Crystal & Space group & Case & Theory & Remark & Result & experiment \\
\hline
3C-SiC & F-43m & -2.4% uniaxial strain along [001] & WC & - & mean electron mass 0.29 m_e & unstrained SiC (zincblende, F-43m): electron mass 0.31 m_e \\
Sr₂HgB₂O₆ & R3̄m & -3% biaxial strain parallel to (0001) & PBE & doubtful & hole mass (harmonic mean over directions) 1.243 m_e & - \\
In₆AlAs₄Sb₃ & R3m & +1% biaxial strain parallel to (0001) & PBE & - & calculated band gap 0.00 eV & - \\
LiCa₄GaAs₄ & Cm & uniaxially strained by +2.4% along [001] & HSE06@PBE & - & calculated band gap 0.82 eV & - \\
cubic BaTiO3 & Pm-3m & - & GW (G0W0@LDA) & - & calculated band gap 3.12 eV & band gap 3.41 eV (thermal gap from high-temperature equilibrium conductivity (above 600 C), conductivity minimum vs PO2) \\
ZrAu₄ & Pnma & +1.12% shear deformation between [100] and [010] & PBE & - & density of states within about 0.4 eV of the Fermi level 0.335 states/eV per atom; energy relative to the unstrained cell 0.195 meV/atom; shear stress 0.314 GPa & - \\
LaInO₃ & R3̄c & uniaxially strained by -1% along [0001] & PBE & - & energy relative to the unstrained cell 0.606 meV/atom; uniaxial stress, positive in tension -1.428 GPa & - \\
GeSi₄C₅ & I4̄ & cell parameters taken from SnSi₄C₅ & PBEsol & - & static permittivity 10.9 & - \\
FePd & Pm-3m & - & PBE & not the ground state & energy of formation 0.07 eV/atom & - \\
HfTi₂N₃ & P3̄m1 & - & r2SCAN & - & lattice constant a 3.080 Å; lattice constant c 14.95 Å; density 8.550 g/cm³; mean distance to the nearest neighbour 2.161 Å & - \\
W₂Ru₃ & R3̄m & - & PBE & - & volume 14.9 Å³/atom & - \\
In₃As₂Sb & I4̄m2 & - & SevenNet-0 (machine-learned potential) & - & energy of formation -0.18 eV/atom & - \\
LaMnFeGe2 & I-4m2 & +3% uniaxial strain along [110] & PBEsol & - & net moment 0.84 μB/atom & - \\
CoNiCu2 & Imm2 & +3% uniaxial strain along [001], other dimensions held & PBEsol & - & net moment 0.50 μB/atom & - \\
WPtSe4 & P2/m & at 1.5 GPa & rVV10 & - & density of states within about 0.2 eV of the Fermi level 0.556 states/eV per atom & - \\
In₇As₂Sb₅ & R3m & - & PET-MAD-S 1.6 (machine-learned potential) & - & volume 33.0 Å³/atom & - \\
NbWS₂Se₂ & - & sheet, -0.75% in-plane biaxial strain & LDA & - & density of states within about 0.2 eV of the Fermi level 0.532 states/eV per atom & - \\
VSSe & - & sheet, -0.5% in-plane biaxial strain & LDA & - & net moment 0.00 μB/atom & - \\
SrZn₂Ge₂ & I4/mmm & at p = 0.5 GPa & LDA & - & density of states within about 0.2 eV of the Fermi level 0.234 states/eV per atom & - \\
CdZn₃S₄ & Cm & at p = 12 GPa & PBE & - & hole mass (harmonic mean over directions) 0.465 m_e & - \\
WMoS₄ & - & sheet & HSE06 & - & ionization energy 6.29 eV & - \\
β-Mo₂N & - & - & PBE & - & density of states within about 0.2 eV of the Fermi level 0.715 states/eV per atom & - \\
GeBi₂I₂ & R3̄m & - & r2SCAN+rVV10 & doubtful & density of states within about 0.2 eV of the Fermi level 0.030 states/eV per atom & - \\
Pb2ZrTiO6 & Pmm2 & started as Pmm2 & SevenNet-l3i5+D3(BJ) (machine-learned potential) & - & volume 14.0 Å³/atom & - \\
rhombohedral Bi & R3̄m & +0.75% biaxial strain parallel to (0001) & PET-MAD-S 1.6 (machine-learned potential) & - & energy relative to the unstrained cell 0.629 meV/atom; mean in-plane stress, positive in tension 0.365 GPa & - \\
SnSiGe2 & P3m1 & - & LDA & - & volume 24.7 Å³/atom & - \\
In2WO6 & P42/mnm & +2% biaxial strain in the (001) plane & PET-MAD-S 1.6 (machine-learned potential) & - & energy relative to the unstrained cell 9.338 meV/atom; mean in-plane stress, positive in tension 5.921 GPa & - \\
HgZnO₂ & R3m & - & SevenNet-l3i5 (machine-learned potential) & - & lowest optical phonon at the zone centre (negative if imaginary) 37.17 cm⁻¹ & - \\
MoVTe₄ & P6̄m2 & - & r2SCAN & doubtful: it includes the strain energy of another functional's geometry & energy of formation -0.34 eV/atom & - \\
LaLuAl₂O₆ & P4/nbm & - & r2SCAN & doubtful: it includes the strain energy of another functional's geometry & energy of formation -3.55 eV/atom & - \\
Eu₃CdO₄ & Pm3̄m & - & PBE & - & volume 16.0 Å³/atom & - \\
BiSbTe₄ & P6̄m2 & - & PBE+D3(BJ) & - & energy of formation 0.05 eV/atom & - \\